aluminum nitride, complex of substitutional zirconium on the aluminum site and substitutional yttrium on the aluminum site, charge -1, spin 1, about Cs symmetry, nucleus: Al with 4 N at 1.88 to 1.90 Å, 5.41 Å from the atom with the most spin, mean of 2 alike by HSE06 (remark: sensitive to the k-mesh; the isotropic part lacks core polarization) -> isotropic ²⁷Al hyperfine coupling a 3.44 MHz, axial ²⁷Al hyperfine coupling b (A∥ = a + 2b) 0.27 MHz